HSE06 on r²SCAN geometries run on Si [Fd-3m], ordered Zn-for-Si substitution (1 per 16 Si sites), F-43m Si15Zn cell, zero net charge, (111)[11-2] shear deformation with all other strains free to relax (remark: not checked against measurements; earlier instabilities weren't tested) finished: ideal shear strength τ_max (estimated at the strain where the r2SCAN stress peaks) = 8.16 GPa
r²SCAN run on O2 Si1 [P3121], alpha-quartz form, pure shear stress on (01-11) along [-12-1-3], cell otherwise relaxed (remark: this method missed its lab check; another distortion may set in much earlier; the indices depend on the axes' setting, which may be turned 180° about c from the usual one) finished: ideal shear strength (ISS) taken as the first peak in true stress = 15.5 GPa, ratio of ideal shear strength to shear modulus = 0.437